[PBEsol] SnSiGeO6 [P1, no. 1]: density ρ = 4.042 g/cm3, average nearest-neighbor distance = 1.706 Å, lattice parameter a = 4.893 Å, b lattice parameter = 5.178 Å, cell parameter along the c axis = 5.770 Å, mean bond length at the Si site for 4-fold coordination = 1.637 Å
[PBE] Al4Co3Ru [Im-3m, no. 229]: density ρ = 6.586 g/cm3, average nearest-neighbor distance = 2.509 Å, lattice parameter a = 5.794 Å, mean bond length at the Ru site for 8-fold coordination = 2.509 Å, mean bond length at the Co site for 8-fold coordination = 2.509 Å
[PBE] Ta3Nb3C4N2 [C2, no. 5]: density ρ = 10.33 g/cm3, average nearest-neighbor distance = 2.126 Å, lattice parameter a = 10.98 Å, b lattice parameter = 5.262 Å, cell parameter along the c axis = 5.930 Å, β (conventional cell) = 122.7 degrees
[PBEsol] Ca3As2O8 [R-3m]: density ρ = 4.043 g/cm3, average nearest-neighbor distance = 1.835 Å, lattice parameter a = 5.489 Å, cell parameter along the c axis = 18.80 Å, mean bond length at the As site for 4-fold coordination = 1.706 Å; vs experiment: Ca3As2O8 (R3c): density = 3.62 g/cm³ (293 K)
[PBEsol] Cu6Br2FI3 [P31m, no. 157]: density ρ = 5.783 g/cm3, average nearest-neighbor distance = 2.336 Å, lattice parameter a = 6.950 Å, cell parameter along the c axis = 6.458 Å, mean bond length at the Br site for 4-fold coordination = 2.465 Å, mean bond length at the F site for 4-fold coordination = 2.198 Å
[PBEsol] GeHf2N4 [P21/m, no. 11]: density ρ = 7.960 g/cm3, average nearest-neighbor distance = 1.941 Å, lattice parameter a = 7.911 Å, b lattice parameter = 3.349 Å, cell parameter along the c axis = 8.595 Å, β (conventional cell) = 117.1 degrees
[PBEsol] NiIn2O4 [Fd-3m]: density ρ = 6.640 g/cm3, average nearest-neighbor distance = 2.044 Å, lattice parameter a = 8.900 Å, mean bond length at the Ni site for 4-fold coordination = 1.985 Å
[PBE] Si4Ge3C [P-43m, no. 215]: density ρ = 3.851 g/cm3, average nearest-neighbor distance = 2.164 Å, lattice parameter a = 5.284 Å, mean bond length at the Ge site for 4-fold coordination = 2.387 Å, mean bond length at the C site for 4-fold coordination = 2.030 Å
[PBEsol] Be3Y2As4 [P-6m2, no. 187]: density ρ = 4.388 g/cm3, average nearest-neighbor distance = 2.325 Å, lattice parameter a = 7.553 Å, cell parameter along the c axis = 3.865 Å, mean bond length at the Y site for 6-fold coordination = 2.913 Å
[r²SCAN] HfZr3Se2S6 [C2, no. 5]: density ρ = 4.515 g/cm3, average nearest-neighbor distance = 2.529 Å, lattice parameter a = 7.262 Å, b lattice parameter = 11.20 Å, cell parameter along the c axis = 7.262 Å, β (conventional cell) = 91.74 degrees
[PBE] Mg3Al2S6 [Pnnm, no. 58]: density ρ = 2.322 g/cm3, average nearest-neighbor distance = 2.321 Å, lattice parameter a = 6.088 Å, b lattice parameter = 6.704 Å, cell parameter along the c axis = 11.19 Å, mean bond length at the Al site for 3-fold coordination = 2.237 Å
[PBEsol] Sn2GeSi11C2 [Cm, no. 8]: density ρ = 3.563 g/cm3, average nearest-neighbor distance = 2.169 Å, lattice parameter a = 25.84 Å, b lattice parameter = 3.654 Å, cell parameter along the c axis = 6.554 Å, β (conventional cell) = 104.4 degrees
[PBE+D3(BJ)] Hf2TiZrS8 [P2/m, no. 10]: density ρ = 5.013 g/cm3, average nearest-neighbor distance = 2.498 Å, lattice parameter a = 6.162 Å, b lattice parameter = 3.559 Å, cell parameter along the c axis = 11.37 Å, β (conventional cell) = 90.05 degrees
[PBE] CoRuSi4 [Pmmn, no. 59]: density ρ = 5.415 g/cm3, average nearest-neighbor distance = 2.306 Å, lattice parameter a = 3.793 Å, b lattice parameter = 5.301 Å, cell parameter along the c axis = 8.306 Å, mean bond length at the Ru site for 8-fold coordination = 2.507 Å
[PBEsol] Zn6Se3TeS2 [P2, no. 3]: density ρ = 5.690 g/cm3, average nearest-neighbor distance = 2.423 Å, lattice parameter a = 6.885 Å, b lattice parameter = 3.894 Å, cell parameter along the c axis = 8.935 Å, β (conventional cell) = 90.08 degrees
[PBE] Al4PSbAs2 [Cm, no. 8]: density ρ = 3.497 g/cm3, average nearest-neighbor distance = 2.458 Å, lattice parameter a = 13.60 Å, b lattice parameter = 4.101 Å, cell parameter along the c axis = 7.101 Å, β (conventional cell) = 100.0 degrees
[PBEsol] Cd2Zn2SnGe3O12 [R3, no. 146]: density ρ = 6.646 g/cm3, average nearest-neighbor distance = 1.955 Å, lattice parameter a = 5.162 Å, cell parameter along the c axis = 28.72 Å, mean bond length at the Sn site for 6-fold coordination = 2.060 Å, mean bond length at the Ge site for 6-fold coordination = 1.932 Å
[PBE] W2CrReO12 [I4/mmm, no. 139]: density ρ = 6.139 g/cm3, average nearest-neighbor distance = 1.864 Å, lattice parameter a = 7.543 Å, cell parameter along the c axis = 7.586 Å, mean bond length at the Re site for 6-fold coordination = 1.874 Å, mean bond length at the Cr site for 6-fold coordination = 1.862 Å
[r²SCAN] InAl2N3 [Cmc21]: density ρ = 4.874 g/cm3, average nearest-neighbor distance = 1.921 Å, lattice parameter a = 3.230 Å, b lattice parameter = 17.02 Å, cell parameter along the c axis = 5.225 Å, mean bond length at the In site for 4-fold coordination = 2.134 Å
[PBE] B4Sb3P [P-43m, no. 215]: density ρ = 5.522 g/cm3, average nearest-neighbor distance = 2.124 Å, lattice parameter a = 5.094 Å, mean bond length at the P site for 4-fold coordination = 2.037 Å, mean bond length at the Sb site for 4-fold coordination = 2.267 Å
[PBEsol] FeNi3 [Fm-3m, no. 225]: density ρ = 9.016 g/cm3, average nearest-neighbor distance = 2.403 Å, lattice parameter a = 5.549 Å, mean bond length at the Fe site for 8-fold coordination = 2.403 Å, mean bond length at the Ni site for 8-fold coordination = 2.403 Å
[PBE] Sn4SiGe3O16 [Imm2, no. 44]: density ρ = 6.159 g/cm3, average nearest-neighbor distance = 1.921 Å, lattice parameter a = 6.581 Å, b lattice parameter = 6.589 Å, cell parameter along the c axis = 12.15 Å, mean bond length at the Ge site for 6-fold coordination = 1.951 Å
[PBEsol] SrPbRu2O6 [I-42m]: density ρ = 8.222 g/cm3, average nearest-neighbor distance = 2.089 Å, lattice parameter a = 5.495 Å, cell parameter along the c axis = 7.932 Å, mean bond length at the Sr site for 12-fold coordination = 2.776 Å, mean bond length at the Pb site for 12-fold coordination = 2.775 Å
[r2SCAN+D3(BJ)] As4S4TeSe [Imm2, no. 44]: density ρ = 3.731 g/cm3, average nearest-neighbor distance = 2.331 Å, lattice parameter a = 6.295 Å, b lattice parameter = 6.363 Å, cell parameter along the c axis = 14.10 Å, mean bond length at the Te site for 2-fold coordination = 2.703 Å